First-principles data

At the HSE06 level, Ag2LiSbS4 [I-42m] shows a calculated minimum direct energy gap of 1.763 eV and a m_h* (harmonic average over directions) of 0.561 m0.

At the HSE06 level, MgAl2Te4 [No. 97] (at 4 GPa) shows a calculated minimum direct energy gap of 0.441 eV.

According to HSE06, YCdAsO [No. 129] (on the lattice of YZnAsO) has a calculated minimum direct energy gap of 1.954 eV and a m_h* (harmonic average over directions) of 0.358 m0.

At the SCAN0 level, Rb2CuAgHfTe4 [No. 21] (at 1 GPa) shows a calculated minimum direct energy gap of 3.208 eV.